DFT results

formula	case	theory	remark	transition level above valence band of 4H-SiC (+1/0) [eV]
interstitial H near the interface of nitrided SiO2 on 4H-SiC(11-20)	2.3 Å into the amorphous SiO2 from interface 1, bonded to 1 N at charge +1, bonded to 1 Si at charge -1	TASK	one site in one model; one charge is only metastable; its depth differs with its charge; the same calculation in HSE06 missed its lab check	3.74